a C dangling bond (backed by three C) near the interface of SiO2 on diamond(111), 0.8 Å into the diamond from interface 2, total charge 0, reaction: C• + H2 → C-H + H by r²SCAN+rVV10 (remark: one path at one site in one model; not checked against measurements) -> IS energy referenced to the separated reactants, neutral dangling bond and gas-phase H$_2$ 0.56 eV, transition-state energy relative to the isolated neutral dangling bond and gas-phase H$_2$ 0.62 eV, final-state energy, E$_{FS}$, with the bare neutral dangling bond and H$_2$ in the gas phase as the energy zero 0.36 eV, total-energy change from separated reactants to separated products 0.16 eV
single Rh adatom at a B-type step on Rh(111) with Ge in every other edge site by transition-state theory on r²SCAN+rVV10 with PBEsol's prefactor (remark: this method missed its lab check on barriers; the adatom is metastable, as it's lower once it enters or rearranges the surface; the slab's magnetism may be an artefact; the added element's arrangement is assumed; the prefactor is assumed, and may be tenfold off; only a scale, as the barrier is under 3 kT) -> exchange rate per path for step descent at 25 °C 2.9e+11 s⁻¹, exchange rate per path for step descent at 100 °C 4.3e+11 s⁻¹, exchange rate per path for step descent at 250 °C 6.8e+11 s⁻¹, exchange rate per path for step descent at 400 °C 8.7e+11 s⁻¹
amorphous InGaZnO$_4$, O atom (bonded to 1 Ga and 2 Zn; 3.16 Å from the defect) at an O vacancy holding one H (charge -1; as H on metal; the missing O was bonded to 1 Ga and 2 Zn; nearest metals Ga at 1.8 Å, Zn at 2.1 Å, In at 2.5 Å, Zn at 3.0 Å and Zn at 3.4 Å) by r2SCAN (remark: such values missed their lab check; a learned potential made the glass; metals trap two of the electrons, and in HSE06 such forms are almost never as stable as charge +1; includes a lasting rearrangement of the glass) -> oxygen-17 quadrupolar coupling C_Q 5.26 MHz, quadrupolar asymmetry parameter η$_Q$ 0.43
N atom occupying a grain-boundary interstice in hcp Ru, asymmetric 70° boundary, (10 $\bar{6}$ $\bar{4}$ 1)/(8 $\bar{6}$ $\bar{2}$ $\bar{9}$), stability rank 92 (of 130 sites, from the most stable down) by ML interatomic potential, 0.99 solute atoms per nm² of area by r2SCAN -> minimum N–Ru separation 1.88 Å, Bader charge q$_B$ of the N impurity -0.99 e, atomic volume of the N solute (Voronoi) 9.7 Å3
the aqueous oxidation of the Si-H bond of Si(SiH3)(NH2)(OH)-H (a cluster model of silicon with nitrogen) by HO2⁻, 3 further explicit waters, etchant at 1 mol/L, multistep oxidation by ωB97M-V/SMD//B3LYP-D4 (remark: this method missed its lab check; probably too high, as this functional overestimates saddles with a long O-O bond) -> free energy of the second transition state (H–O bond forming, Si–H and O–O bonds breaking, hydrogen transfer) with respect to the isolated reactants at 25 °C 51.0 kJ/mol
Si(110) surface with H termination, neutral N atom on Si's site, A = 1.25 nm² per surface cell by r²SCAN+rVV10 (remark: includes a rearrangement of the surface) -> mean bond distance from N in the top atomic layer to neighbouring host atoms 1.95 Å, average bond length between N in the second atomic layer and its host neighbors 1.98 Å, average nitrogen–host bond length (nitrogen in the third atomic layer) 1.84 Å, mean length of the N atom's bonds to the host (in the fourth atomic layer) 1.85 Å
two-atom system of uncharged H and Te in free space, energy: CM frame, scattering: classical, potential: repulsive part, state: lowest found by scalar-relativistic Hartree-Fock (remark: not checked against measurements) -> momentum-transfer cross section at 100 eV 1.23 Å², momentum-transfer cross section at 300 eV 0.563 Å², momentum-transfer cross section at 1000 eV 0.208 Å², momentum-transfer cross section at 3000 eV 0.0668 Å²
gas-phase dissociative ionization e⁻ + SnH2(thf) → SnH2⁺ (as loosely held pieces) + THF + 2 e⁻, thf: tetrahydrofuran by PBE0-D3(BJ)//ωB97X-D3(BJ) (remark: not checked against measurements) -> 0 K thermochemical threshold energy 8.44 eV